| Compound | Symmetry | System | Method | Remark | Result |
|---|---|---|---|---|---|
| InGaAt6 | C2, No. 5 | - | rVV10 | doubtful: the gap is so narrow that the bands may be inverted | mean electron mass 0.07 electron masses |
| TaIr2B4 | Immm, No. 71 | cell parameters taken from TaCo2B4 | r²SCAN | without LO-TO splitting | top optical phonon 965 cm⁻¹ |
| VZr3Ti2N6 | P-3m1, No. 164 | - | PET-OMat-S (machine-learned potential) | - | energy of formation -1.62 eV per atom |
| CdB2SiO6 | R-3, No. 148 | cell parameters taken from CdB2GeO6 | GGA-PBEsol | - | calculated smallest direct gap 3.878 eV |